Calculated properties

crystal & symmetry & method & volume [Å³ per atom] \\
\hline
SrCu$_3$As$_2$ & P-3m1 & r2SCAN+rVV10 & 18 \\